DFT results

With DFT (r2SCAN), we obtain for the (10-10) surface of WAl2 (P6422) (ending in W over 2 Al) a vacuum work function of 3.88 eV.
With r²SCAN+rVV10, we obtain for Al2Ce3I2(0 0 1) (C2/m, no. 12) (terminated by I over I and Ce) a vacuum work function of 3.31 eV.